First-principles data

Task: estimate the EAM (force field) result for AlCuCo2 (P3m1) (remark: without LO-TO splitting).
Answer: highest zone-center phonon frequency 316 cm⁻¹

Task: estimate the PBEsol result for ordered Rb0.5Li0.5S (P3m1) (remark: without LO-TO splitting).
Answer: highest zone-center phonon frequency 472 cm⁻¹

Q: What does PET-OMat-S (machine-learned potential) give for Cu2Ni2Co (R-3m) (remark: without LO-TO splitting)?
A: The highest zone-center phonon frequency is 283 cm⁻¹.

Q: What does PBEsol give for ScAlO3 (R3c) (remark: without LO-TO splitting)?
A: The highest zone-center phonon frequency is 697 cm⁻¹.